Calculated properties

- NiPd3S4 (P4_2/m, no. 84): DFT-r2SCAN elastic constant C16 -18.4 GPa
- BaLaAlSe4 (P2_1/m, no. 11): r2SCAN+rVV10 (remark: elastically unstable) elastic constant C44 18.5 GPa, elastic constant C55 29.0 GPa, elastic constant C66 -8.7 GPa, elastic constant C15 -18.6 GPa, elastic constant C25 0.3 GPa, elastic constant C35 3.6 GPa
- C14H12ClN5 (P-1, no. 2): r2SCAN+rVV10 elastic constant C11 23.7 GPa, elastic constant C12 9.2 GPa, elastic constant C13 7.7 GPa, elastic constant C22 28.0 GPa, elastic constant C23 9.5 GPa, elastic constant C33 24.6 GPa
- Sr3P (R-3m): r2SCAN+rVV10 elastic constant C11 37.2 GPa, elastic constant C12 14.4 GPa, elastic constant C13 4.9 GPa, elastic constant C33 30.3 GPa, elastic constant C44 3.1 GPa, elastic constant C14 4.0 GPa
- Sr2Ag4Ga3Sn (P-4m2, no. 115): DFT-r2SCAN elastic constant C11 96.2 GPa, elastic constant C12 25.5 GPa, elastic constant C13 54.4 GPa, elastic constant C33 93.6 GPa, elastic constant C44 24.4 GPa, elastic constant C66 18.3 GPa
- Ca2ZnGe2 (C2/m, no. 12): DFT-r2SCAN elastic constant C11 97.1 GPa, elastic constant C12 36.7 GPa, elastic constant C13 28.9 GPa, elastic constant C22 113 GPa, elastic constant C23 22.2 GPa, elastic constant C33 118 GPa
- NaNdP4O12 (P2_1/c, no. 14): DFT-r2SCAN elastic constant C44 24.8 GPa, elastic constant C55 30.2 GPa, elastic constant C66 41.4 GPa, elastic constant C15 2.0 GPa, elastic constant C25 -0.1 GPa, elastic constant C35 4.0 GPa
- Mo2CoB2 (Immm): DFT-r2SCAN elastic constant C44 216 GPa, elastic constant C55 236 GPa, elastic constant C66 240 GPa
- C3H9Cl4SSb (C2/c, no. 15): r2SCAN+rVV10 elastic constant C46 -0.9 GPa
- Cs4(HSeO4)2(H3AsO4)(SeO4) (P21): DFT-r2SCAN elastic constant C46 -1.6 GPa
- Ba2BiGeS5 (Cmc2_1, no. 36): r2SCAN+rVV10 elastic constant C11 118 GPa, elastic constant C12 28.9 GPa, elastic constant C13 33.6 GPa, elastic constant C22 64.6 GPa, elastic constant C23 29.8 GPa, elastic constant C33 49.6 GPa
- NiTiTeO6 (P-31c, no. 163): r2SCAN+U elastic constant C11 312 GPa, elastic constant C12 151 GPa, elastic constant C13 77.7 GPa, elastic constant C33 188 GPa, elastic constant C44 59.3 GPa, elastic constant C15 -7.1 GPa